Task: estimate the r²SCAN+rVV10 result for the reaction C3H8(g) → CH(CH3)2* + H* (dissociative adsorption; CH(CH3)2 goes to the Si atom and H to the C atom) at an atom of a step's edge and the lower terrace's nearest (bare C and bare Si) on 4H-polytype SiC, (0001) surface with bilayer steps, remaining dangling bonds terminated by H (2.62 nm² surface cell).
Answer: zero-point correction to Ea from the adsorbed state -0.17 eV, difference in zero-point energy between the transition state and the separated reactants -0.18 eV, ΔE_ZPE of adsorption, prior to reaction -0.01 eV and ZPE correction to the reaction energy, separated reactants → product -0.01 eV